Computed values

ordered Mg0.25Cd0.75Te [Amm2], Zn incorporated on the Cd sublattice (site 1 of 2), 1 of 12 replaced
functional: LDA
remark: doubtful: it includes the strain energy of another functional's geometry
energy of substitution: -0.02 eV

InSbTe2 [R-3m]
functional: PBEsol
formation energy: -0.17 eV per atom

MoNi2Si3 [R3m], (11-20) surface, 3.7 Å film
functional: r2SCAN
work function: 4.67 eV

Ca8PtIn2(0 0 1) surface [C2/m], film thickness 6.7 Å
functional: r2SCAN
DOS near EF (about ±0.2 eV): 1.069 states/eV per atom